r2SCAN gives vanadium aluminium carbide MAX phase (-1.5% (11-20) biaxial strain, out-of-plane dimension fixed) a lowest ω_opt(Γ) (< 0 if imaginary) of 117.9 1/cm.

PET-OMat-S (machine-learned potential) predicts that ZnSn2MgSe4 (P-42m, no. 111) has a lowest ω_opt(Γ) (< 0 if imaginary) of 38.75 1/cm.

SevenNet-0 (machine-learned potential) gives Sc2GeSnO6 (R3, no. 146) a lowest ω_opt(Γ) (< 0 if imaginary) of -47.11 1/cm.

vdW-DF3-opt1 predicts that H5NCl2 (Imm2, no. 44) has a lowest ω_opt(Γ) (< 0 if imaginary) of 91.53 1/cm.

PBEsol gives yttrium sesquioxide (Y2O3) (P6_3/mmc, no. 194) a lowest ω_opt(Γ) (< 0 if imaginary) of -47.91 1/cm.

PBEsol gives BiCsFr2H2F4 (I4/mmm, no. 139) a lowest ω_opt(Γ) (< 0 if imaginary) of -244.3 1/cm, an average high-frequency dielectric constant of 3.234, a directionally averaged long-wavelength refractive index of 1.798 and an optical birefringence (extraordinary minus ordinary) of 0.304.

PBEsol predicts that HfNb2TaN4 (Pmm2, no. 25) has a lowest ω_opt(Γ) (< 0 if imaginary) of 150.7 1/cm, an electron-phonon coupling strength λ of 0.247 and a conduction-electron mean free path at 300 K of 7.343 nm.

MACE-MPA-0 (machine-learned potential) gives Co2BaF6 (P-31m, no. 162) (+0.8% axial strain in the [11-20] direction) a lowest ω_opt(Γ) (< 0 if imaginary) of 81.98 1/cm.

HSE06 predicts that Cu3MoAs2 (P-4m2) has a lowest ω_opt(Γ) (< 0 if imaginary) of 66.48 1/cm.

HSE06 gives Al5InAs3Sb3 (P3m1, no. 156) a lowest ω_opt(Γ) (< 0 if imaginary) of 35.11 1/cm.

r2SCAN predicts that NiPdGe (P4/nmm, no. 129) (under biaxial strain of +0.75% in the (110) plane) has a lowest ω_opt(Γ) (< 0 if imaginary) of 95.65 1/cm.

r2SCAN predicts that Ag4Au (I4/m, no. 87) (at 5 gigapascals) has a lowest ω_opt(Γ) (< 0 if imaginary) of 94.64 1/cm.

PBEsol gives Al2InP3 (P3m1, no. 156) (at 2 gigapascals) a lowest ω_opt(Γ) (< 0 if imaginary) of 58.89 1/cm, a Tr(κ_L)/3 at 300 K of 28.95 W m⁻¹ K⁻¹, a basal-plane (⊥ c) lattice thermal conductivity at T = 300 K of 34.37 W m⁻¹ K⁻¹, a κ_L,c(300 K) of 18.11 W m⁻¹ K⁻¹ and a direction-averaged lattice contribution to the thermal conductivity at 300 K with every element isotopically pure of 29.01 W m⁻¹ K⁻¹.

r2SCAN predicts that Ni4CdSc (F-43m, no. 216) (-2% axial strain in the [001] direction) has a lowest ω_opt(Γ) (< 0 if imaginary) of 134.1 1/cm.

r2SCAN gives trizirconium tetranitride (Zr3N4) (R-3m, no. 166) a lowest ω_opt(Γ) (< 0 if imaginary) of 79.80 1/cm, a Tr(κ_L)/3 at 300 K of 6.742 W m⁻¹ K⁻¹, a basal-plane (⊥ c) lattice thermal conductivity at T = 300 K of 7.279 W m⁻¹ K⁻¹ and a direction-averaged lattice contribution to the thermal conductivity at 300 K with every element isotopically pure of 6.797 W m⁻¹ K⁻¹.

r2SCAN gives Ge2SSe (I-42d, no. 122) a lowest ω_opt(Γ) (< 0 if imaginary) of -156.6 1/cm.

r2SCAN predicts that zirconium orthogermanate (ZrGeO4) (I4_1/amd, no. 141) has a lowest ω_opt(Γ) (< 0 if imaginary) of 109.4 1/cm, a Tr(κ_L)/3 at 300 K of 13.99 W m⁻¹ K⁻¹, a basal-plane (⊥ c) lattice thermal conductivity at T = 300 K of 13.21 W m⁻¹ K⁻¹, a κ_L,c(300 K) of 15.57 W m⁻¹ K⁻¹ and a direction-averaged lattice contribution to the thermal conductivity at 300 K with every element isotopically pure of 14.22 W m⁻¹ K⁻¹.

PBEsol predicts that titanium(II) selenide (TiSe) (P-6m2, no. 187) (at the lattice parameters of TiS) has a lowest ω_opt(Γ) (< 0 if imaginary) of 361.0 1/cm.

PET-MAD-S 1.6 (machine-learned potential) gives Ga2In4P3Sb3 (Pmm2, no. 25) a lowest ω_opt(Γ) (< 0 if imaginary) of 33.20 1/cm, a Tr(κ_L)/3 at 300 K of 9.417 W m⁻¹ K⁻¹ and a direction-averaged lattice contribution to the thermal conductivity at 300 K with every element isotopically pure of 9.485 W m⁻¹ K⁻¹.

PET-OMAD-S (machine-learned potential) predicts that K2NiF4-type distrontium titanate (+1.5% (110) biaxial strain, out-of-plane dimension fixed) has a lowest ω_opt(Γ) (< 0 if imaginary) of 82.32 1/cm.

PBEsol predicts that MoTa4Nb3 (P4/mmm, no. 123) has a lowest ω_opt(Γ) (< 0 if imaginary) of 36.20 1/cm, a phonon contribution to the basal-plane electrical resistivity at 300 K of 13.61 μΩ cm, a ρ_c (phonon-limited, 300 K) of 18.76 μΩ cm, an electron-phonon coupling strength λ of 0.845 and a conduction-electron mean free path at 300 K of 3.847 nm.

rVV10 predicts that Pt3SeS3Te2 (P3m1, no. 156) (under biaxial strain of -2.4% in the (0001) plane) has a lowest ω_opt(Γ) (< 0 if imaginary) of 26.77 1/cm.

MACE-MPA-0 (machine-learned potential) predicts that Ga6ScMg (P4/mmm, no. 123) has a lowest ω_opt(Γ) (< 0 if imaginary) of 55.51 1/cm.

PBEsol predicts that Cd2Hg3S3Se2 (Imm2) has a lowest ω_opt(Γ) (< 0 if imaginary) of 22.01 1/cm.